| Compound | Symmetry | System | Theory | Remark | Result |
|---|---|---|---|---|---|
| the gas-phase dissociation CCl2BrI → CCl2I + Br | - | - | r2SCAN-D4//ωB97X-D3(BJ) | not checked against measurements | bond dissociation energy at 0 K 2.05 eV |
| reaction Al(CH3)* → Al* + CH3* on Al-terminated RuAl(100) | - | - | rev-vdW-DF2 | this method missed its lab check | activation barrier from the adsorbed reactant 0.18 eV |
| a-SiO2 (4.1 OH/nm²) | - | (cyclopentadienyl)tris(dimethylamido)hafnium adsorbed on a full inhibitor layer of trimethoxy(propyl)silane (bound by Si(nPr)(OMe)3 + H* → SiC5H13O2* + CH4O; 2.8 per nm²), less one molecule per cell,, 1.45 nm² surface unit cell | HSE06-D3(BJ)//r2SCAN+rVV10 | not checked against measurements; one patch of a glass that a learned potential made; the adsorbed precursor has a lower state, perhaps behind a barrier; the slab has a lower form | molecular adsorption energy (negative if bound) -0.96 eV |
| monoclinic HfO2 | P2_1/c | oxygen self-interstitial, net spin moment: 0 μB for charge +2, 1 μB for charge +1 | DD-r2SCAN | - | mass-weighted displacement ΔQ between the charge states (+2/+1) 4.89 amu^½ Å; largest displacement of an atom between the charge states (+2/+1) 0.51 Å |
| 4H-SiC | P63mc | O on C's site next to a vacancy of C, in its lowest form at each charge | DD-r2SCAN | not checked against measurements | lowest principal value of the elastic dipole (positive if it expands the crystal) (charge 0) -25.8 eV; middle principal value of the elastic dipole (positive if it expands the crystal) (charge 0) 3.4 eV; highest principal value of the elastic dipole (positive if it expands the crystal) (charge 0) 15.6 eV |
| tetragonal (P42/nmc) HfO2 with Ti on 12.5% of the cation sites | - | clamped to the polar phase's (001) plane at +2% biaxial strain, in its own lowest orientation, one quasi-random Hf28Ti4O64 cell | r2SCAN | the same calculation in r2SCAN+rVV10 missed its lab check; the tetragonal cell is distorted, and is tetragonal only on average | mean static permittivity (at fixed strain) 29.3; static permittivity normal to the film (at fixed strain, with its fourfold axis in the film's plane) 32.3; lowest principal static permittivity (at fixed strain) 17.9; middle principal static permittivity (at fixed strain) 29.9; highest principal static permittivity (at fixed strain) 40.1 |
| gas-phase oxidative addition Ir(hfac)(CO)2 + H2 → IrH2(hfac)(CO)2 | - | hfac: hexafluoroacetylacetonate | ωB97X-D3(BJ) | - | reaction entropy at 298 K and 1 bar -108.0 J/(mol K); zero-point contribution to the reaction enthalpy 18.7 kJ/mol |
| Si0.5Ge0.5(100)-(2×1) with H-capped dimers (one H per dimer atom) and adsorbed COS | - | molecularly adsorbed at 0.82 per nm² | ωB97M-V//r2SCAN+rVV10 | not checked against measurements; one random arrangement of the alloy | adsorption energy (negative if bound) -0.27 eV |
| reaction Ir(Cp)* + H* → Ir* + CpH* on Al/Ir-terminated IrAl(110) | - | - | harmonic transition-state theory on rev-vdW-DF2 | this method missed its lab check on barriers; only an estimate, as no saddle converged | log10 of the forward rate constant in s⁻¹ (200 °C, per site at unit coverages) -18.4; log10 of the forward rate constant in s⁻¹ (300 °C, per site at unit coverages) -13.3; log10 of the forward rate constant in s⁻¹ (400 °C, per site at unit coverages) -9.8; log10 of the backward rate constant in s⁻¹ (300 °C, per site at unit coverages) -2.8 |
| fcc Cu(111)–fcc Cu(111) contact with a bcc Ta(110) interlayer 2 monolayers thick | - | bottom/middle/top, surface cell ratio 14:10:14, ε_max = 2.1%, in-plane rotation of close-packed rows between adjacent crystals 9° (lower interface), 9° (upper interface), twin-related leads | RPBE | the same calculation in r2SCAN missed its lab check; an idealized interface | work of adhesion (between the Ta and the upper Cu) 2.79 J/m² |
| GaInO4Zn | P2/m | yttrium on the gallium site, Ga and Zn ordered in rows, charge 0, atom: O with 1 Ga at 1.86 Å, 2 Zn at 1.95 to 2.29 Å and 1 Y at 2.14 Å, 2.1 Å from the defect | PBEsol ΔSCF on r2SCAN geometries | such values missed their lab check | core-level O 1s binding-energy shift (relative to the same site in the perfect crystal) -0.29 eV; core-level O 1s binding-energy shift (relative to the mean over O's sites in the perfect crystal) -0.03 eV |
| amorphous mixed oxide of indium, gallium and zinc in the atomic proportions 2:1:1 | - | O atom (bonded to 1 In, 1 Ga and 1 Zn; 1.66 Å from the defect) at interstitial H (charge -1; as a hydroxyl; nearest metals In at 2.6 Å, In at 2.6 Å, Ga at 2.6 Å, In at 3.0 Å and In at 3.1 Å) | LAK on r2SCAN geometries | such values missed their lab check; a learned potential made the glass; it may ionize in a larger cell; metals trap two of the electrons, and in HSE06 such forms are almost never as stable as charge +1; includes a lasting rearrangement of the glass | quadrupole coupling C_Q of ¹⁷O 1.41 MHz |